crystal  space group  case  theory  result
ilmenite-type MgSnO3  R-3, no. 148  -  G₀W₀@r2SCAN, before the exciton  theoretical band gap by G0W0, before the exciton 5.42 eV
Er2MgTe4  Fd-3m, no. 227  (311) face  r2SCAN+rVV10  surface energy 0.67 J/m2
Bi2MgO6  P42/mnm  -  r2SCAN+U+rVV10  volume 12.6 Å³/atom
CaY2NS2  P-3m1, no. 164  neutral N vacancy (V_N), N-rich  r²SCAN  defect formation energy 4.28 eV